harmonic transition-state theory on RPBE//rev-vdW-DF2 gives the reaction H2O* + O* → 2 OH* on Mo(110) precovered with 8.0 O per nm² (1.12 nm² cell) (remark: the layer rearranges into a higher form than its reference, and a lower one may exist) a log10 of the forward rate constant in s⁻¹ at 200 °C, per site at unit coverages of 7.0, a log10 of the forward rate constant in s⁻¹ at 300 °C, per site at unit coverages of 8.0, a log10 of the forward rate constant in s⁻¹ at 400 °C, per site at unit coverages of 8.6 and a common logarithm of the rate constant of the back reaction in s⁻¹ per site, at 300 °C and unit coverages of 7.4.

r2SCAN gives V at an Ta site in a-Ru37Ta37N26 (mean over sites) (remark: not checked against measurements; a learned potential made the glass; only 1 site gave a value; sites were chosen for an easy hop of the host's atom) an Eb(solute–V_Ta), neighbouring pair, positive for attraction of -0.16 eV and a difference in vacancy-mediated diffusion activation energy from Ta self-diffusion, taken as barrier difference less vacancy binding energy of -0.36 eV.